DFT results

| Compound | Space group | Theory | Result |
|---|---|---|---|
| SrPoO3 | P21/c | r2SCAN | computed direct band gap 3.89 eV; computed fundamental gap including spin–orbit effects 3.47 eV |
| C4H8Cl4NOP | No. 14 | r2SCAN+rVV10 | computed direct band gap 4.75 eV |
| NaSeO2 | No. 13 | HSE06 | computed direct band gap 2.68 eV; computed fundamental gap including spin–orbit effects 2.68 eV |
| Ag3P11 | No. 8 | HSE06 | computed direct band gap 1.86 eV; computed fundamental gap including spin–orbit effects 1.44 eV |
| AgVS2 | C2/m | HSE06 | computed direct band gap 1.20 eV |
| CsTlMnCl4 | No. 11 | HSE06 | computed direct band gap 4.70 eV; computed fundamental gap including spin–orbit effects 4.26 eV |
| Bi2ZnCrO6 | Cm | HSE06 | computed direct band gap 2.36 eV; computed fundamental gap including spin–orbit effects 2.31 eV |
| Ag3Sn2Si3P6 | I-43m | HSE06 | computed direct band gap 0.55 eV; computed fundamental gap including spin–orbit effects 0.50 eV; computed minimum direct band gap with spin-orbit coupling 0.54 eV |
| C9H13ClNO2P | No. 2 | r2SCAN+rVV10 | computed direct band gap 4.41 eV |
| SrAg(SeO3)2 | No. 15 | HSE06 | computed direct band gap 2.28 eV |
| K2Sc2HfSe6 | No. 12 | HSE06 | computed direct band gap 2.83 eV; computed fundamental gap including spin–orbit effects 1.82 eV; computed minimum direct band gap with spin-orbit coupling 2.63 eV |
| Ba2HTeO6 | No. 1 | HSE06 | computed direct band gap 2.51 eV; computed fundamental gap including spin–orbit effects 2.42 eV |
| V2Se9 | No. 15 | HSE06 | computed direct band gap 1.74 eV |
| C10H19N2O5P | P-1 | r2SCAN+rVV10 | computed direct band gap 5.73 eV |
| C7H8ClNO | No. 14 | r2SCAN+rVV10 | computed direct band gap 2.55 eV |
| CaAs | No. 189 | HSE06 | computed direct band gap 1.60 eV; computed fundamental gap including spin–orbit effects 0.29 eV; computed minimum direct band gap with spin-orbit coupling 1.48 eV |
| C2H10Ga2Ge4N2O12 | P-1 | HSE06 | computed direct band gap 5.75 eV; computed fundamental gap including spin–orbit effects 5.67 eV |
| K3LuGe2O7 | No. 194 | HSE06 | computed direct band gap 4.83 eV; computed fundamental gap including spin–orbit effects 4.76 eV |
| NaLiCoO3 | No. 15 | HSE06 | computed direct band gap 2.34 eV |
| PbFe3(P2O7)2 | No. 14 | HSE06 | computed direct band gap 3.90 eV; computed fundamental gap including spin–orbit effects 3.35 eV |
| LiBa2B5O10 | No. 11 | HSE06 | computed direct band gap 6.96 eV; computed fundamental gap including spin–orbit effects 6.67 eV |
| RuTeSe | No. 43 | HSE06 | computed direct band gap 1.16 eV; computed fundamental gap including spin–orbit effects 0.96 eV; computed minimum direct band gap with spin-orbit coupling 1.09 eV |
| LiGaI3 | No. 11 | HSE06 | computed direct band gap 3.31 eV; computed fundamental gap including spin–orbit effects 3.10 eV; computed minimum direct band gap with spin-orbit coupling 3.20 eV |
| K2TiF6 | No. 186 | HSE06 | computed direct band gap 7.21 eV; computed fundamental gap including spin–orbit effects 7.19 eV |
| Rb3Mn2PaO8 | No. 5 | r2SCAN+U | computed direct band gap 0.97 eV; computed fundamental gap including spin–orbit effects 0.89 eV |
| C21H14N4 | No. 2 | HSE06 | computed direct band gap 4.32 eV; computed fundamental gap including spin–orbit effects 4.28 eV |
| CaCo3(CO3)4 | P1 | HSE06 | computed direct band gap 4.81 eV |
| Cs3(SeO4)F | No. 140 | r2SCAN | computed direct band gap 5.06 eV |
| Cs2Li2HfSe4 | No. 21 | HSE06 | computed direct band gap 3.74 eV; computed fundamental gap including spin–orbit effects 3.39 eV; computed minimum direct band gap with spin-orbit coupling 3.72 eV |
| Sr2CeO4 | No. 55 | HSE06 | computed direct band gap 4.27 eV; computed fundamental gap including spin–orbit effects 4.04 eV; computed minimum direct band gap with spin-orbit coupling 4.09 eV |
| LiH6I | No. 71 | HSE06 | computed direct band gap 5.88 eV; computed fundamental gap including spin–orbit effects 5.65 eV; computed minimum direct band gap with spin-orbit coupling 5.71 eV |
| Li3(N2H4)(BH4)3 | P21 | HSE06 | computed direct band gap 7.69 eV; computed fundamental gap including spin–orbit effects 7.57 eV |